[ωB97X-D3(BJ)] the gas-phase insertion SiBr4 + SiF2 → SiBr3SiBrF2: Si-Br distance (broken bond, in the product) = 3.67 Å, Si-Br Mayer bond order (broken bond, in the product) = 0.04, Si-Si distance (new bond in the product) = 2.31 Å, Si-Si Mayer bond order (new bond in the product) = 0.90, Si-Br distance (new bond in the product) = 2.18 Å, Si-Br Mayer bond order (new bond in the product) = 1.23